First-principles data

crystal; symmetry; system; theory; result
BeAl2C2; I-42d; (102) surface; PBEsol; surface energy 2.2 J/m2
Sn9Ga6Ba2Sb2; F-43m, #216; -; r2SCAN+rVV10; net moment 0.0 μB/atom
ZrHfO4; P2_1/c, #14; -; r2SCAN; volume 12 Å³/atom
ZnTa2C; P-3m1, #164; -; PBEsol; bulk modulus 194 GPa